DFT results

HISS gives an O-vacancy center (2 adjacent O exchanged for 2 N) near the interface in model 2 of the all-amorphous SiO₂-on-InGaZnO₄ heterostructure (3.2 Å into the amorphous InGaZnO4 from interface 1) (remark: one site in one model; a nearby site is lower; a lower state of another sort isn't counted; a lower structure may be missing; the defect moves or rebonds away from this site; includes a wider rearrangement of the stack; an unsure charge correction; not checked against measurements) a passivation reaction energy (negative if exothermic) exchanging atoms with N₂ molecules and O₂ molecules, Fermi level at mid-gap of amorphous InGaZnO₄ of 2.94 eV.